Simulation summary

triclinic C₁₂H₁₀P₂Te₂ in P1 by LMBJ -> calculated VBM–CBM gap 1.17 eV
CaHgGe in P63mc by HSE06 (remark: doubtful: it includes the strain energy of another functional's geometry) -> energy relative to the P63/mmc phase -31.72 meV per atom
δ′-dititanium nitride, [001] axis strained by +2.4%, remaining dimensions unchanged by LDA -> density of electronic states g(E) within roughly 0.2 eV on either side of the Fermi level 0.420 states/eV per atom
LaVRhSn4 in Pnma by PBE -> magnetization M 0.35 μB per atom
tetragonal MnS (manganous sulfide) in P4₂/mnm, external pressure of 10 GPa by LDA -> magnetization M 0.00 μB per atom
CrGa12 in Im-3 by PBEsol (remark: without LO-TO splitting) -> highest Γ-point phonon frequency 204 cm⁻¹
monoclinic ordered Ba₀.₅Sr₀.₅Mn₂O₃ in C2/m by PET-OMat-S (machine-learned potential) (remark: doubtful: it relaxed to a cell whose proportions differ from the given one's by over 8%) -> G_H 29.78 GPa, VRH Young's modulus 73.73 GPa, Poisson's ratio from the Hill-averaged bulk and shear moduli 0.238, speed of sound (longitudinal, polycrystalline) 4.227 km/s, polycrystalline shear wave velocity 2.478 km/s, elastic Debye temperature θ_D 328.6 K
monoclinic Al₂GaP₄Sc in C2/m by PBEsol -> volume per atom 16.8 Å^3/atom
double perovskite tricalcium tungstate, [100] axis strained by +2.4%, remaining dimensions unchanged by CHGNet 0.3.0 (machine-learned potential) -> E_strain 3.796 meV per atom, uniaxial stress (+ tensile, − compressive) 3.786 GPa
monoclinic Ag₂CuS₂Se₂Si in C2 by PBEsol -> density of electronic states g(E) within roughly 0.2 eV on either side of the Fermi level 0.638 states/eV per atom
orthorhombic In₂O₄Ta in Imma by SevenNet-0 (machine-learned potential) (remark: doubtful: it relaxed to a cell whose proportions differ from the given one's by over 8%) -> formation energy from the elements -1.83 eV atom⁻¹
orthorhombic CuMgRuZn in Pmmm by r2SCAN -> unit-cell parameter a 3.389 Å, b lattice parameter 3.986 Å, lattice parameter c 4.060 Å, mass per unit volume 7.700 g cm⁻³, mean distance to the closest neighbouring atom 2.616 Å, minimum distance from Zn to its nearest neighbors 2.616 Å
rhombohedral Co₂Fe₅Ni in R3m by PBEsol -> volume per atom 11.0 Å^3/atom
Zn3Sb2 in R-3c by HSE06 (remark: doubtful: it includes the strain energy of another functional's geometry) -> formation energy from the elements 0.00 eV atom⁻¹ [measured: Zn3Sb2 (phase not stated): formation enthalpy = -30.5 kJ/mol, or -0.0632 eV/atom (298 K)]
tetragonal Ir₈MnRe in P4/m, parallel (FM) spin order by r2SCAN (remark: doubtful) -> volume per atom 14.2 Å^3/atom
tetragonal CoGaMg in P4/nmm by PET-OMat-S (machine-learned potential) -> wavenumber of the lowest-lying optical phonon at the Brillouin zone centre (negative if imaginary) 122.2 cm⁻¹
monoclinic AlBrS in P2₁/m by GW (G₀W₀@r²SCAN) -> calculated smallest valence-to-conduction band gap at the same k-point 5.638 eV
Y3Pt2Hg3 in P-62m by r2SCAN -> formation energy from the elements -0.93 eV atom⁻¹
cubic F₆KRe in Fm3̄m by r2SCAN -> calculated VBM–CBM gap 0.00 eV
Ag (metallic silver), (110) plane strained biaxially by +0.75% by HSE06 -> density of electronic states g(E) within roughly 0.2 eV on either side of the Fermi level 0.238 states/eV per atom, mean Fermi speed 16.07 10⁵ m/s, E_strain 0.106 meV per atom, average of the two in-plane principal stresses (tension taken as positive) 0.528 GPa
tetragonal AuNi₆Pt in P4/mmm by PBEsol -> mass per unit volume 13.03 g cm⁻³, mean distance to the closest neighbouring atom 2.538 Å, unit-cell parameter a 3.620 Å, lattice parameter c 7.233 Å, mean bond length between the Pt site and its 12 nearest neighbours 2.541 Å
cubic He (helium) in Im3̄m, external pressure of 2 GPa by optB86b-vdW -> electron effective mass m* 1.12 m_e
hexagonal C₂Cr in P6/mmm by r2SCAN (remark: not the ground state) -> magnetization M 0.80 μB per atom
orthorhombic CdGeK₂ in Cmcm, external pressure of 1 GPa by HSE06 -> volume per atom 32.7 Å^3/atom
α-O₄Sr₂V, +1.5% equibiaxial strain in (001), other strain components zero by CHGNet 0.3.0 (machine-learned potential) -> E_strain 3.409 meV per atom, average of the two in-plane principal stresses (tension taken as positive) 2.172 GPa
K3NaAg2SbBi in Pm, Pm order with 52% unlike pairs by HSE06 (remark: doubtful: a label or description may not fit the structure that was computed) -> calculated VBM–CBM gap 1.30 eV
SrLi2Se2 in C2/c by PBEsol -> electron effective mass m* 0.25 m_e
cubic perovskite BaNbO₃ in Pm3̄m, external pressure of 2 GPa by HSE06 -> calculated VBM–CBM gap 0.00 eV
tetragonal MoPt₃Ti₄ in P4/mmm by EAM (force field) (remark: doubtful: it relaxed to a cell whose proportions differ from the given one's by over 8%) -> single-crystal elastic constant C44 85.66 GPa, Poisson's ratio from the Hill-averaged bulk and shear moduli 0.380
monoclinic Ba₂LaO₆Ta in C2/m by r2SCAN -> formation energy from the elements -3.43 eV atom⁻¹
Zn2Sb2O7 in C2/m by r2SCAN -> volume per atom 14.3 Å^3/atom
PuRuB4 in Cmmm by HSE06 (remark: not the ground state) -> density of electronic states g(E) within roughly 0.4 eV on either side of the Fermi level 0.119 states/eV per atom, electron spin polarization in an energy window around E_F 23.85 %, largest local spin magnetic moment μ_spin 4.406 Bohr magnetons